DFT results

[DFT-r2SCAN] monoclinic K₃Nb₄O₂₄Sr₅V₄ in C2, (111̄) surface: surface energy σ = 0.96 J/m^2
[DFT-r2SCAN] tetragonal Ga₂RhV in P4/mmm: average volume per atom = 14.2 Å³ per atom